DFT results

| Compound | System | Theory | Result |
|---|---|---|---|
| B3 AlP | O_{P}, charge state -1, O relaxed off-center | r2SCAN | distance from O to Al (the 2 nearest Al among the neighbors of O and of its starting site) 1.83 Å; stretching force constant between O and Al (the 2 nearest Al among the neighbors of O and of its starting site) 8.7 eV/Å²; distance from O to Al (the 3rd nearest Al among the neighbors of O and of its starting site) 1.98 Å; stretching force constant between O and Al (the 3rd nearest Al among the neighbors of O and of its starting site) 1.7 eV/Å²; distance from O to Al (the 4th nearest Al among the neighbors of O and of its starting site) 3.06 Å; stretching force constant between O and Al (the 4th nearest Al among the neighbors of O and of its starting site) 0.6 eV/Å² |
| AlN | O_{i}, charge state -2 | r2SCAN | distance from O to Al (the 4th to 6th nearest Al) 2.44 Å; stretching force constant between O and Al (the 4th to 6th nearest Al) -3.2 eV/Å² |